Computed values

| Formula | Symmetry | System | Theory | Remark | Result |
|---|---|---|---|---|---|
| a-SiO₂ bearing 4.1 Si–CH₃ groups per nm² | - | one impact of a neutral 25 eV Ar atom, incident along the normal, on a line that passes 0.98 Å from H 1.2 Å above the top and 1.54 Å from H 1.4 Å above the top, slab at 0 K, at the moment of the greatest force on the projectile | r2SCAN+rVV10 on r2SCAN geometries | not checked against measurements; one trajectory, not a mean; a learned potential made the glass | potential energy referenced to the undisturbed surface and a distant projectile 10.51 eV |
| Zn-doped GaSb (F-43m, 5.5×10²⁰ cm⁻³, 3.12% of Ga sites substituted) | - | neutral dopants in a periodic supercell, lattice constants fixed at the undoped r2SCAN+rVV10 values, without SOC | TASK on r2SCAN geometries | the same calculation in HSE06 missed its lab check | Moss–Burstein shift from rigid-band doping of the pure host to the same hole concentration 0.504 eV; m_opt (pristine host, rigid-band model, equal hole density) 0.306 m_0; unscreened intraband plasma energy ħω_p of the dopant-free host with the Fermi level rigidly shifted to the same hole density 1.57 eV |
| tetragonal (P42/nmc) HfO2 with Tm on 6.25% of the cation sites and compensating vacancies on 1.56% of the O sites | - | stress-free, one quasi-random Hf30Tm2O63 cell | r2SCAN+rVV10 | - | volume per cation site 33.03 Å3 |
| BN | F-43m | interstitial H, net spin 1 μB at charge 0 and 0 μB at charge -1, in a metastable form at charge -1 | DD-r2SCAN | such values missed their lab check | Franck–Condon relaxation energy in charge state 0 after a vertical transition from charge state -1 1.20 eV; electron–phonon coupling strength (Huang–Rhys factor) in charge state 0, from the geometry of charge state -1 9.6; effective harmonic phonon energy of the q = 0 potential energy curve in the 0/-1 configuration coordinate diagram 120 meV; Franck–Condon relaxation energy in charge state -1 after a vertical transition from charge state 0 1.00 eV; electron–phonon coupling strength (Huang–Rhys factor) in charge state -1, from the geometry of charge state 0 7.7; effective harmonic phonon energy of the q = -1 potential energy curve in the 0/-1 configuration coordinate diagram 127 meV |